HSE06 on r2SCAN+rVV10 geometries gives 2H-phase WS₂ (P63/mmc) with 12.5% substitution of V for W (dopant density 2.3×10²¹ cm⁻³) (layered bulk, periodic dopants (q = 0), undoped r2SCAN+rVV10 cell, w/o SOC) (remark: not checked against measurements) a doping-induced shift of the lowest level of the split valence band edge (minority spin) of -0.734 eV, a minority-spin spectral weight of the lowest VBM sublevel of 21 %, a change in energy with doping of the next-to-lowest level split from the top of the valence band, for minority spin of 0.761 eV and a 2nd-lowest E_v sublevel spectral weight (minority spin) of 78 %.

HSE06 on r2SCAN geometries predicts that 3C-SiC:Sb (F-43m, 1.56% of C sites, [Sb] = 7.6×10²⁰ cm⁻³) (regularly spaced neutral dopants, constrained to the pristine r2SCAN cell, no SO coupling) (remark: not checked against measurements; the valence band edge is ill-defined) has an energy shift upon doping of the lowest component of the split valence band maximum of -0.190 eV, a spectral weight (SW) of the lowest of the levels split from the top of the valence band of 59 %, a valence band edge shift due to doping (second split component from the bottom) of 0.362 eV and a spectral weight (SW) of the second lowest of the levels split from the top of the valence band of 38 %.

HSE06 on r2SCAN geometries predicts that In2O3 (Ia-3) with Zr on 6.25% of the In sites (1.9×10²¹ cm⁻³) (periodic array of neutral dopants, site beside 6 O, at the undoped r2SCAN lattice, site symmetry 2, no spin-orbit coupling) (remark: not checked against measurements; another form is close in energy, and other methods may prefer it) has an energy shift upon doping of the lowest component of the split valence band maximum of -0.163 eV, a spectral weight (SW) of the lowest of the levels split from the top of the valence band of 35 %, a valence band edge shift due to doping (second split component from the bottom) of -0.067 eV and a spectral weight (SW) of the second lowest of the levels split from the top of the valence band of 54 %.

DFT (r2SCAN) gives 4H-SiC (space group P6₃mc) with 0.781% of the C atoms replaced by Sn (3.8×10²⁰ cm⁻³) (periodic supercell, dopant charge state q = 0, h site next to 4 Si, undoped r2SCAN cell parameters, site point group 3m, SOC not included) (remark: not checked against measurements; another form is close in energy, and other methods may prefer it) an energy shift upon doping of the lowest component of the split valence band maximum of -0.056 eV, a spectral weight (SW) of the lowest of the levels split from the top of the valence band of 86 %, a valence band edge shift due to doping (second split component from the bottom) of 0.960 eV and a spectral weight (SW) of the second lowest of the levels split from the top of the valence band of 8 %.

TASK on r2SCAN geometries gives Nb-substituted InGaZnO₄ (R3m, 25% of the Zn sublattice, 3.1×10²¹ cm⁻³) (Ga/Zn layer-ordered crystal, periodic neutral dopants, pristine r2SCAN cell, no SOC) (remark: not checked against measurements; the valence band edge is ill-defined) a doping-induced shift of the lowest level of the split valence band edge (majority spin) of -2.345 eV, a spectral weight w of the lowest-lying sublevel of the majority-spin valence-band edge of 8 %, an energy shift on doping of the second-lowest component of the split valence band maximum in the majority-spin channel of -1.188 eV, a host VBM character of the second-lowest VBM-derived majority-spin level of 13 %, a shift on doping of the third-lowest level into which the valence band edge splits (majority spin) of -1.034 eV and a spectral weight of the third-lowest level into which the valence band edge splits (majority spin) of 12 %.

DFT (r2SCAN) predicts that 3C-SiC (F-43m) with Te on 3.7% of the C sites (1.8×10²¹ cm⁻³) (periodic array of neutral dopants, at the undoped r2SCAN lattice, no spin-orbit coupling) (remark: not checked against measurements; its carriers just fill a band of the ordered array, and might be free in a random alloy) has an energy shift upon doping of the lowest component of the split valence band maximum of -0.460 eV, a spectral weight (SW) of the lowest of the levels split from the top of the valence band of 26 %, a valence band edge shift due to doping (second split component from the bottom) of 0.187 eV and a spectral weight (SW) of the second lowest of the levels split from the top of the valence band of 70 %.

DFT (r2SCAN) predicts that bulk ZnO (P63mc) in which aluminum occupies 6.25% of the zinc positions (impurity density 2.6×10²¹ cm⁻³) (regularly spaced neutral dopants, constrained to the pristine r2SCAN cell, no SO coupling) (remark: not checked against measurements) has an energy shift upon doping of the lowest component of the split valence band maximum of -0.607 eV, a spectral weight (SW) of the lowest of the levels split from the top of the valence band of 9 %, a valence band edge shift due to doping (second split component from the bottom) of -0.042 eV and a spectral weight (SW) of the second lowest of the levels split from the top of the valence band of 75 %.

TASK on r2SCAN geometries predicts that bulk ZnO (P63mc) in which niobium occupies 6.25% of the zinc positions (impurity density 2.6×10²¹ cm⁻³) (regularly spaced neutral dopants, constrained to the pristine r2SCAN cell, no SO coupling) (remark: not checked against measurements) has a doping-induced shift of the lowest level of the split valence band edge (majority spin) of -0.567 eV, a spectral weight w of the lowest-lying sublevel of the majority-spin valence-band edge of 7 %, an energy shift on doping of the second-lowest component of the split valence band maximum in the majority-spin channel of -0.003 eV and a host VBM character of the second-lowest VBM-derived majority-spin level of 72 %.

LAK on r2SCAN geometries predicts that In-substituted Si₃Ge (P-4m2, 4.17% of the Si sublattice, dopant concentration 1.5×10²¹ cm⁻³) (ordered alloy, periodic array of neutral dopants, site beside 2 Si and 2 Ge, at the undoped r2SCAN lattice, site symmetry mm2, no spin-orbit coupling) (remark: not checked against measurements; another form is close in energy, and other methods may prefer it) has an energy shift upon doping of the lowest component of the split valence band maximum of -0.786 eV, a spectral weight (SW) of the lowest of the levels split from the top of the valence band of 8 %, a valence band edge shift due to doping (second split component from the bottom) of 0.279 eV, a spectral weight (SW) of the second lowest of the levels split from the top of the valence band of 42 %, a shift on doping of the third-lowest level into which the valence band edge splits of 0.356 eV and a spectral weight of the third-lowest level into which the valence band edge splits of 40 %.

HSE06 on r2SCAN geometries gives aluminum-doped 4H-SiC (P6_3mc) containing 1.3×10²¹ cm⁻³ of substitutional Al_Si (2.78% of that sublattice) (periodic supercell, dopant charge state q = 0, h site next to 4 C, undoped r2SCAN cell parameters, site point group 3m, SOC not included) (remark: not checked against measurements; another form is close in energy, and other methods may prefer it) an energy shift upon doping of the lowest component of the split valence band maximum of -0.411 eV, a spectral weight (SW) of the lowest of the levels split from the top of the valence band of 10 %, a valence band edge shift due to doping (second split component from the bottom) of 0.184 eV and a spectral weight (SW) of the second lowest of the levels split from the top of the valence band of 89 %.

LAK on r2SCAN geometries gives 3C-SiC (space group F-43m) doped with 1.5×10²¹ cm⁻³ Ga occupying 3.12% of the C sites (regularly spaced neutral dopants, constrained to the pristine r2SCAN cell, no SO coupling) (remark: not checked against measurements; the valence band edge is ill-defined) a doping-induced shift of the lowest level of the split valence band edge (majority spin) of -0.308 eV, a spectral weight w of the lowest-lying sublevel of the majority-spin valence-band edge of 71 %, an energy shift on doping of the second-lowest component of the split valence band maximum in the majority-spin channel of 1.080 eV and a host VBM character of the second-lowest VBM-derived majority-spin level of 26 %.

LAK on r2SCAN geometries predicts that 3C-SiC (space group F-43m) doped with 3.0×10²¹ cm⁻³ Ga occupying 6.25% of the Si sites (regularly spaced neutral dopants, constrained to the pristine r2SCAN cell, no SO coupling) (remark: not checked against measurements) has an energy shift upon doping of the lowest component of the split valence band maximum of -0.733 eV, a spectral weight (SW) of the lowest of the levels split from the top of the valence band of 11 %, a valence band edge shift due to doping (second split component from the bottom) of 0.213 eV and a spectral weight (SW) of the second lowest of the levels split from the top of the valence band of 86 %.

DFT (r2SCAN) predicts that GaN:Zn (P6₃mc) with [Zn] = 9.2×10²⁰ cm⁻³ (2.08% of Ga sites) (regularly spaced neutral dopants, constrained to the pristine r2SCAN cell, no SO coupling) (remark: not checked against measurements) has an energy shift upon doping of the lowest component of the split valence band maximum of -0.363 eV, a spectral weight (SW) of the lowest of the levels split from the top of the valence band of 10 %, a valence band edge shift due to doping (second split component from the bottom) of 0.108 eV and a spectral weight (SW) of the second lowest of the levels split from the top of the valence band of 88 %.

HSE06 on r2SCAN geometries gives heavily Nb-doped In₂O₃ (Ia-3) with 3.12% substitution on the In sublattice (9.5×10²⁰ cm⁻³) (ordered array of neutral impurities, 6 nearest-neighbor O, pure host's r2SCAN lattice, local symmetry 2, spin-orbit coupling neglected) (remark: not checked against measurements; another form is close in energy, and other methods may prefer it; its carriers just fill a band of the ordered array, and might be free in a random alloy) an energy shift upon doping of the lowest component of the split valence band maximum of -0.304 eV, a spectral weight (SW) of the lowest of the levels split from the top of the valence band of 9 %, a valence band edge shift due to doping (second split component from the bottom) of -0.060 eV and a spectral weight (SW) of the second lowest of the levels split from the top of the valence band of 81 %.

DFT (r2SCAN) gives boron-doped 4H-SiC (P6_3mc) containing 1.3×10²¹ cm⁻³ of substitutional B_C (2.78% of that sublattice) (ordered array of neutral impurities on quasi-cubic (k) sites, 4 nearest-neighbor Si, pure host's r2SCAN lattice, local symmetry 3m, spin-orbit coupling neglected) (remark: not checked against measurements; another form is close in energy, and other methods may prefer it; its carriers are neither clearly free nor bound; the valence band edge is ill-defined) a doping-induced shift of the lowest level of the split valence band edge (minority spin) of -0.236 eV, a minority-spin spectral weight of the lowest VBM sublevel of 45 %, a change in energy with doping of the next-to-lowest level split from the top of the valence band, for minority spin of 0.432 eV and a 2nd-lowest E_v sublevel spectral weight (minority spin) of 53 %.

HSE06 on r2SCAN geometries gives ZnO (P63mc) with Ga on 6.25% of the Zn sites (2.6×10²¹ cm⁻³) (periodic array of neutral dopants, at the undoped r2SCAN lattice, no spin-orbit coupling) (remark: not checked against measurements) an energy shift upon doping of the lowest component of the split valence band maximum of -0.610 eV, a spectral weight (SW) of the lowest of the levels split from the top of the valence band of 9 %, a valence band edge shift due to doping (second split component from the bottom) of -0.046 eV and a spectral weight (SW) of the second lowest of the levels split from the top of the valence band of 81 %.

LAK on r2SCAN geometries predicts that InAs (F-43m) with a substitutional germanium concentration of 1.1×10²¹ cm⁻³ (6.25% of the arsenic sublattice) (periodic impurity array (q = 0), undoped r2SCAN+rVV10 latt. params., w/o SOC) (remark: not checked against measurements) has an energy shift upon doping of the lowest component of the split valence band maximum of -0.642 eV, a spectral weight (SW) of the lowest of the levels split from the top of the valence band of 8 %, a valence band edge shift due to doping (second split component from the bottom) of 0.206 eV and a spectral weight (SW) of the second lowest of the levels split from the top of the valence band of 91 %.

HSE06 on r2SCAN+rVV10 geometries predicts that tantalum-doped 2H-MoS₂ (P63/mmc) at a doping concentration of 2.3×10²¹ cm⁻³ (12.5% of Mo sites) (layered bulk, periodic dopants (q = 0), undoped r2SCAN+rVV10 cell, w/o SOC) (remark: not checked against measurements) has an energy shift upon doping of the lowest component of the split valence band maximum of -0.880 eV, a spectral weight (SW) of the lowest of the levels split from the top of the valence band of 7 %, a valence band edge shift due to doping (second split component from the bottom) of 0.319 eV and a spectral weight (SW) of the second lowest of the levels split from the top of the valence band of 90 %.

DFT (r2SCAN) gives bismuth-doped 4H-SiC (P6_3mc) containing 1.0×10²¹ cm⁻³ of substitutional Bi_C (2.08% of that sublattice) (periodic supercell, dopant charge state q = 0, h site next to 4 Si, undoped r2SCAN cell parameters, site point group 3m, SOC not included) (remark: not checked against measurements; another form is close in energy, and other methods may prefer it; the valence band edge is ill-defined) an energy shift upon doping of the lowest component of the split valence band maximum of -0.297 eV, a spectral weight (SW) of the lowest of the levels split from the top of the valence band of 48 %, a valence band edge shift due to doping (second split component from the bottom) of 0.409 eV and a spectral weight (SW) of the second lowest of the levels split from the top of the valence band of 45 %.

TASK on r2SCAN geometries gives P-site-doped InP (F-43m) with 6.1×10²⁰ Ge atoms per cm³ (3.12% of that sublattice) (periodic impurity array (q = 0), undoped r2SCAN+rVV10 latt. params., w/o SOC) (remark: not checked against measurements) an energy shift upon doping of the lowest component of the split valence band maximum of -0.497 eV, a spectral weight (SW) of the lowest of the levels split from the top of the valence band of 15 %, a valence band edge shift due to doping (second split component from the bottom) of 0.192 eV and a spectral weight (SW) of the second lowest of the levels split from the top of the valence band of 84 %.

HSE06 on r2SCAN geometries gives Si (Fd-3m) with In on 3.12% of the Si sites (1.5×10²¹ cm⁻³) (periodic array of neutral dopants, at the undoped r2SCAN lattice, no spin-orbit coupling) (remark: not checked against measurements) an energy shift upon doping of the lowest component of the split valence band maximum of -0.861 eV, a spectral weight (SW) of the lowest of the levels split from the top of the valence band of 15 %, a valence band edge shift due to doping (second split component from the bottom) of 0.322 eV and a spectral weight (SW) of the second lowest of the levels split from the top of the valence band of 82 %.

LAK on r2SCAN geometries predicts that boron-doped 4H-SiC (P6_3mc) containing 1.0×10²¹ cm⁻³ of substitutional B_C (2.08% of that sublattice) (ordered array of neutral impurities on quasi-cubic (k) sites, 4 nearest-neighbor Si, pure host's r2SCAN lattice, local symmetry 3m, spin-orbit coupling neglected) (remark: not checked against measurements; another form is close in energy, and other methods may prefer it) has a doping-induced shift of the lowest level of the split valence band edge (minority spin) of -0.346 eV, a minority-spin spectral weight of the lowest VBM sublevel of 23 %, a change in energy with doping of the next-to-lowest level split from the top of the valence band, for minority spin of 0.237 eV and a 2nd-lowest E_v sublevel spectral weight (minority spin) of 74 %.

LAK on r2SCAN geometries predicts that tellurium-doped 4H-SiC (P6_3mc) containing 1.3×10²¹ cm⁻³ of substitutional Te_C (2.78% of that sublattice) (periodic array of neutral dopants, site beside 4 Si (hexagonal), at the undoped r2SCAN lattice, site symmetry m, no spin-orbit coupling) (remark: not checked against measurements; another form is close in energy, and other methods may prefer it; the valence band edge is ill-defined) has an energy shift upon doping of the lowest component of the split valence band maximum of -0.389 eV, a spectral weight (SW) of the lowest of the levels split from the top of the valence band of 15 %, a valence band edge shift due to doping (second split component from the bottom) of -0.304 eV, a spectral weight (SW) of the second lowest of the levels split from the top of the valence band of 28 %, a shift on doping of the third-lowest level into which the valence band edge splits of 0.222 eV and a spectral weight of the third-lowest level into which the valence band edge splits of 33 %.

LAK on r2SCAN geometries gives GaN (P63mc) with Si on 2.08% of the N sites (9.2×10²⁰ cm⁻³) (periodic array of neutral dopants, at the undoped r2SCAN lattice, no spin-orbit coupling) (remark: not checked against measurements; the valence band edge is ill-defined) a doping-induced shift of the lowest level of the split valence band edge (majority spin) of -0.148 eV, a spectral weight w of the lowest-lying sublevel of the majority-spin valence-band edge of 68 %, an energy shift on doping of the second-lowest component of the split valence band maximum in the majority-spin channel of 0.639 eV and a host VBM character of the second-lowest VBM-derived majority-spin level of 26 %.